Computed values

At the r²SCAN level, Cr$_2$Fe$_5$ (I4/mmm) shows a Fe–Fe nearest-neighbor distance of 2.46 Å and a Cr–Cr nearest-neighbor distance of 2.52 Å.
At the r²SCAN level, Rb$_4$Ac$_3$InO$_8$ (R$\bar{3}$m) shows a first-neighbor distance r(In–O) of 2.35 Å, a first-neighbor distance r(Ac–O) of 2.49 Å and a first-neighbor distance r(Rb–O) of 2.94 Å.
At the r²SCAN level, MgNbRuGa (F-43m) shows a first-neighbor distance r(Mg–Ga) of 2.71 Å, a first-neighbor distance r(Mg–Nb) of 2.71 Å and a first-neighbor distance r(Nb–Ru) of 2.71 Å.
According to r²SCAN, Sr$_2$LaRh (P4/nmm) has a first-neighbor distance r(La–Rh) of 2.92 Å, a first-neighbor distance r(Sr–Rh) of 2.92 Å and a Sr–Sr nearest-neighbor distance of 4.13 Å.